First-principles data

Task: estimate the DFT (LDA) result for monoclinic Rb$_2$SnMg$_2$Te$_4$ (C2/m) (remark: doubtful: it includes the strain energy of another functional's geometry).
Answer: enthalpy of formation -0.81 eV per atom

Q: What does PET-OMat-S (machine-learned potential) give for NbVB2 (Pmc21)?
A: The enthalpy of formation is -0.75 eV per atom.

Task: estimate the DFT-PBEsol result for monoclinic CsK$_2$Tl$_2$H$_5$ (C2/m).
Answer: enthalpy of formation 0.05 eV per atom

Q: What does DFT-r2SCAN give for monoclinic LaY$_4$Si$_2$O$_{12}$ (C2/m)?
A: The enthalpy of formation is -3.45 eV per atom.

Q: What does DFT-r2SCAN give for trigonal BeZn$_5$O$_6$ (P31m)?
A: The enthalpy of formation is -1.83 eV per atom.

Task: estimate the TM result for cubic MgTiAuPd (F$\bar{4}$3m).
Answer: enthalpy of formation -0.47 eV per atom

Q: What does rev-vdW-DF2 give for rhombohedral SrCa$_3$Rh$_6$Zn$_2$ (R3m) (remark: doubtful: it includes the strain energy of another functional's geometry)?
A: The enthalpy of formation is -0.45 eV per atom.

Task: estimate the N12 result for chalcopyrite zinc tin antimonide.
Answer: enthalpy of formation -0.03 eV per atom

Task: estimate the DFT-HSE06 result for orthorhombic KLiCu$_2$Br$_4$ (I222).
Answer: enthalpy of formation -1.18 eV per atom

Q: What does PET-OMAD-S (machine-learned potential) give for rhombohedral Li$_3$NbSe$_3$Te (R3m)?
A: The enthalpy of formation is -0.87 eV per atom.

Q: What does DFT (LDA) give for orthorhombic TlPS$_3$ (Immm)?
A: The enthalpy of formation is -0.38 eV per atom.

Q: What does vdW-DF-cx give for tetragonal La$_2$YAlN (P4/mmm)?
A: The enthalpy of formation is -0.94 eV per atom.